Calculated properties

Mg2AuGa8 (100) [P4/mmm]
functional: r2SCAN
E_surf: 0.6 J/m^2

CdGa3SnP5 (102) [P1]
functional: r2SCAN+rVV10
remark: may be polar
E_surf: 1.1 J/m^2

SOF2 [Pca21], (100) surface
functional: r2SCAN+rVV10
E_surf: 0.1 J/m^2

NaTaO3 (01-12) [R-3c]
functional: r2SCAN
E_surf: 1.1 J/m^2

BiInTe2 (0001) [R-3m]
functional: r2SCAN+rVV10
E_surf: 0.3 J/m^2

MgCdZnAs2 (001) [I41/acd]
functional: r2SCAN
E_surf: 0.6 J/m^2

KV4O10F (100) [Cmc21], alt. termination
functional: r2SCAN
E_surf: 0.2 J/m^2

Li2Ti3Pd2AuIn3 (316) [I-4m2]
functional: r2SCAN
remark: may be polar
E_surf: 1.6 J/m^2

BaLa3LuSi3O13 [P21], (010) surface
functional: r2SCAN
E_surf: 0.8 J/m^2

BaW6Br3Cl11 (110) [P21]
functional: r2SCAN
E_surf: 0.1 J/m^2

KAgTe [P63/mmc], (11-24) surface
functional: r2SCAN+rVV10
E_surf: 0.4 J/m^2

TbNiSi2 [Cmcm], (111) surface, no spin
functional: r2SCAN
E_surf: 1.6 J/m^2

Nb5TcNi2B6 (20-1) [Cm], without spin polarization
functional: r2SCAN
E_surf: 3.4 J/m^2

MoN [Pm-3m], (110) surface
functional: r2SCAN
E_surf: 1.9 J/m^2

LaOSe (114) [I41/acd]
functional: r2SCAN
remark: may be polar
E_surf: 0.7 J/m^2

AgCu2AlGeS5 [Cc], (010) surface
functional: r2SCAN
E_surf: 0.4 J/m^2